DFT results

When trigonal EuSiCO (P3m1, No. 156) is calculated with DFT-PBEsol, the volume is 15.8 Å³ per atom.